First-principles data

## CrS₂ in Fd-3m
r2SCAN results
d ln μ/d ln V of the magnetic moment μ: 0.71
bulk modulus of elasticity: 49.3 GPa

## La2Ru2Ir3B4 in Fmmm
r2SCAN results
absorptive part ε_2 of the interband dielectric function averaged from 800 to 2500 nm: 27

## FrTlPb in Cm
r2SCAN results
Fermi-level DOS projected onto Tl 6s orbitals (per eV per Tl atom): 0.033
Fermi-level DOS projected onto Tl 6p orbitals (per eV per Tl atom): 0.66
Fermi-level DOS projected onto Pb 6s orbitals (per eV per Pb atom): 0.017
Fermi-level DOS projected onto Pb 6p orbitals (per eV per Pb atom): 0.38

## Ba₇Zr(BO₃)₆ in R-3
r2SCAN results
ratio of bulk to shear moduli (K/G): 1.92
longitudinal sound velocity: 4.51 km s⁻¹
shear sound velocity: 2.50 km s⁻¹
mean acoustic wave velocity: 2.79 km s⁻¹
Debye characteristic temperature: 336 K
minimum lattice contribution to the thermal conductivity: 0.87 W/m·K

## V₃BrCl₇ in Cm
r²SCAN+U+rVV10 results
magnetic polarization J: 0.32 T

## VPd5Au2 in I4/mmm
r2SCAN results
NN Pd–Pd separation: 2.70 Å
V–Pd nearest-neighbor distance: 2.70 Å
NN Au–Au separation: 2.81 Å

## C₁₈H₁₈Eu₂N₂O₂₂ in P-1
HSE06 results
computed E_g: 2.82 eV

## Ag5HgCl12 in P-1
r²SCAN+rVV10 results
Bader partial charge averaged over Ag sites: 0.84 e
Bader partial charge averaged over Hg sites: 0.93 e
Bader partial charge averaged over Cl sites: -0.43 e